Simulation summary

elemental silicon (Si), point defect Co_Si, charge -1, spin 1, about Cs symmetry, nucleus: Si with 4 Si at 2.35 to 2.36 Å, 5.93 Å from the atom with the most spin, mean of 4 alike; PBEsol on HSE06 geometries; atomic spin population (Voronoi partitioning): 0.021 electrons